Q: What does HSE06 give for Bi3SbTe6 (space group P2_1/m, no. 11)?
A: The theoretical band gap E_g is 0.95 eV.

Task: estimate the HSE06 result for C5H6NO3P (space group Pna2_1, no. 33).
Answer: theoretical band gap E_g 4.71 eV

Task: estimate the HSE06 result for C13H7F4N (space group Pc, no. 7).
Answer: theoretical band gap E_g 3.09 eV

Q: What does HSE06 give for Na2Cd2TeO6 (space group C2/m, no. 12)?
A: The theoretical band gap E_g is 3.14 eV.